[r²SCAN] Sb1 Sn1 Ta1 (Fddd): interband ε2 (3 eV) = 23, interband ε2 (5 eV) = 15
[r²SCAN+rVV10] FrAm2Cl8 (C2/m): mean Bader charge (Fr) = 0.89 e, mean Bader charge (Am) = 2.11 e, mean Bader charge (Cl) = -0.64 e